{"formula": "the aqueous cleavage of the Si-Br bond of Si(SiH3)3-Br (a cluster model of silicon after a halogen's etch) by acid hydrolysis with H3O⁺", "case": "3 further explicit waters, etchant at 1 mol/L, associative path", "xc": "r²SCAN-D4/SMD//B3LYP-D4", "remark": "this method missed its lab check; rough, as its top isn't a saddle; probably too high, as the hydronium must stay beside the bond", "Gibbs energy barrier at 25 °C (largest rise from the reactants or any minimum reached first) [kJ/mol]": 87.1, "log10 of the Eyring rate per bond in s⁻¹ (25 °C, 1 mol/L of etchant)": -2.5}
{"formula": "Ge(111):H (1 H per top Ge)", "case": "etch step (*Ge)3GeH + H2O(g) → (*Ge)2GeH(OH) + *GeH (H2O breaking the Ge-Ge back bond), periodic slab with a lateral area of 1.25 nm²", "xc": "r²SCAN+rVV10", "remark": "its k-points omit Γ, so the gap may be too wide", "highest occupied level of the slab (before the step, relative to vacuum) [eV]": -4.69, "lowest unoccupied level of the slab (before the step, relative to vacuum) [eV]": -3.21}
{"formula": "perovskite (SrTiO3)_4 containing 1 Sr-site La and 1 Ti-site Al", "case": "most stable configuration found, fully relaxed, P2 symmetry, pseudocubic a ≤ b ≤ c, clamped single-domain values at 0 K", "xc": "r²SCAN+rVV10 with PBEsol's Born charges and ε∞", "remark": "this method missed its lab check; functionals disagree on whether it's polar; omits the quantum motion that keeps real SrTiO3 non-polar", "permittivity between fields of ±1 MV/cm (along a)": 124, "polarization induced by 1 MV/cm (along a) [μC/cm²]": 10.89, "energy density stored at 1 MV/cm (along a) [J/cm³]": 4.27}
{"formula": "amorphous In-Ga-Zn oxide (In:Ga:Zn = 1:3:6)", "case": "12 O atoms (those within 4 Å of the defect) at an O vacancy (charge 0; the missing O was bonded to 2 In, 1 Ga and 1 Zn; nearest metals Zn at 1.8 Å, In at 1.8 Å, Ga at 2.3 Å, In at 2.6 Å and Zn at 3.3 Å)", "xc": "DFT (r2SCAN)", "remark": "not checked against measurements; a learned potential made the glass; it may ionize in a larger cell", "mean initial-state O 1s binding-energy shift (relative to the same atoms without the defect) [eV]": 0.09}
{"formula": "CF2CFO⁺ + CF3 dissociation channel of isolated C2F5COF⁺", "case": "parent molecule: pentafluoropropionyl fluoride", "xc": "ωB97M-V//ωB97X-D3(BJ)", "remark": "not checked against measurements", "dissociation energy at 0 K [eV]": 1.11}
{"formula": "an isolated pair of neutral Rh and Hg atoms", "case": "lowest electronic state found, spin-unrestricted", "xc": "scalar-relativistic r²SCAN", "net number of unpaired spins (0.4 Å apart)": 3, "net number of unpaired spins (0.5 Å apart)": 1, "net number of unpaired spins (0.6 Å apart)": 1, "net number of unpaired spins (0.7 Å apart)": 1, "net number of unpaired spins (0.8 Å apart)": 1, "net number of unpaired spins (0.9 Å apart)": 1}
{"formula": "N on Si's site near the interface of SiO2 on Si(001)", "case": "Si side of interface 1, d = 2.8 Å", "xc": "DFT (r2SCAN)", "remark": "one site in one model; shallow levels aren't counted; includes a wider rearrangement of the stack", "stable charge with the Fermi level at the VBM of Si [e]": 0.00, "stable charge with the Fermi level at the CBM of Si [e]": -1}
{"formula": "CH3CHCHC(CH3)O* → CH3CCHC(CH3)O* + H* on Mo(110)", "xc": "rev-vdW-DF2", "remark": "this method missed its lab check", "activation barrier from the adsorbed reactant [eV]": 0.31, "energy of the transition state relative to the gas-phase reactant [eV]": -2.75}